Calculated properties

SevenNet-0 (machine-learned potential) run on Na3CrO4 (space group I-42m) finished: cell volume per atom = 15.3 Å³/atom
revTPSS run on Ba3Mg2Cu2Bi4 (space group P-3m1) (remark: doubtful: it includes the strain energy of another functional's geometry) finished: formation energy = -0.57 eV atom⁻¹